| Crystal | Method | Net Bader charge on the adsorbate [e] | Work function change on adsorption (one adsorbate per 1.11 nm²) [eV] | Highest harmonic wavenumber of the adsorbate [cm-1] |
|---|---|---|---|---|
| CCHCHCHC adsorbed on Si/Ti-terminated C54-TiSi2(131) (axes a < b < c) | rev-vdW-DF2 | -3.47 | -0.17 | 3073 |